DFT results

We ran HSE06 on r2SCAN+rVV10 geometries on polar orthorhombic (Pca21) ZrO2 with Ce on 6.25% of the cation sites (clamped to the polar phase's (111) plane at +2% biaxial strain, in its own lowest orientation, one quasi-random Zr30Ce2O64 cell) (remark: not checked against measurements) and found that its highest occupied level relative to that of the polar Pca2_1 film, aligned at the anions is 0.00 eV and its conduction band minimum relative to that of the polar Pca21 film (aligned at the anions) is 0.00 eV.